Calculated properties

| Crystal | Theory | Remark | Core-level Hf 4f7/2 binding energy (interior line, about 5 Å deep, from the vacuum level, calibrated to one measured line) [eV] |
|---|---|---|---|
| hydroxylated monoclinic HfO2(001), with 7.6 bridging OH per nm² | PBEsol ΔSCF on r2SCAN+rVV10 geometries | its lab check passed, but had no case like this; its calibration, in a metal, may not carry over | 21.00 |